Computed values

Formula & System & Functional & Remark & Result \\
\hline
Si(100)-(2×1) surface made up of H–Si–Si–NH₂ dimers with all NH₂ groups on one side of the row & band of the scissor of NH2 bonded to Si (4 modes per cell), 1.2 nm² per periodic cell & r2SCAN+rVV10 & not checked against measurements; this method's intensities are noisy on Si and Ge, and weak ones by twofold or more & absolute IR intensity A per cell (E-field perpendicular to the surface) 46 km/mol \\
β-Si₃N₄(0001) functionalized with NH₂ at 6.0/nm² and NH at 6.0/nm² & band of the torsion of CH3 bonded to N (mixed with the torsion of CH3 bonded to C; 2 modes per cell) at the reacting site after the step N-H* + Hf(NEtMe)4 → N-Hf(NEtMe)3* + HNEtMe, 1.5 nm² per periodic cell & DFT (PBEsol) & not checked against measurements; the product may have lower forms; less sure, as it couples to atoms that were held; rough, from few k-points & in-plane infrared intensity Ix + Iy per cell 8.6 km/mol \\
amorphous SiO₂ with 4.1 OH/nm² & band of the C-C stretch of CH bonded to two C and Hf (mixed with the skeletal bend at Hf bonded to five C, two N and O; the lower in wavenumber of 2 such; one mode per cell) at the reacting site before the step O-H* + O-Hf(C5H5)(NMe2)2* → (O)2Hf(C5H5)(NMe2)* + HNMe2 (earlier: HfCp(NMe2)3 binds at O-H and loses NMe2 as HNMe2), 1.5 nm² per periodic cell & rev-vdW-DF2 & not checked against measurements; one small patch, and a learned potential made the glass & absolute IR intensity A per cell (E-field perpendicular to the surface) 0.1 km/mol \\
(NH₂ + H)/AlN(101̄0) at full coverage (one NH₂ atop each surface Al, one H atop each surface N) & band of the antisymmetric N-H stretch of weakly hydrogen-bonded NH2 bonded to Al and Hf (one mode per cell) at the reacting site after the step N-H* + Hf(NEtMe)4 → N-Hf(NEtMe)3* + HNEtMe, 0.9 nm² per periodic cell & r2SCAN+rVV10 & not checked against measurements; noisy force constants; the product may have lower forms & absolute IR intensity A per cell (E-field perpendicular to the surface) 1.1 km/mol \\
Ge(100)-(2×1) surface made up of H–Ge–Ge–OH dimers with all OH groups on one side of the row & band of the Ge-O stretch of OH bonded to Ge (one mode per cell) at the reacting site before the step O-H* + MoO2Cl2 → O-MoO2Cl* + HCl, 1.3 nm² per periodic cell & DFT (PBEsol) & not checked against measurements & absolute IR intensity A per cell (E-field perpendicular to the surface) 30 km/mol \\
clean (1̄11) facet of m-HfO₂ & band of the C-H stretch of CH3 bonded to N (mixed with the symmetric C-H stretch of CH3 bonded to Si; the 2nd highest in wavenumber of 3 such; one mode per cell) at the reacting site after the step SiMe3(NMe2) → SiMe3* + NMe2*, 1.3 nm² per periodic cell & rev-vdW-DF2 & not checked against measurements; the product may have lower forms & absolute IR intensity A per cell (E-field perpendicular to the surface) 16 km/mol \\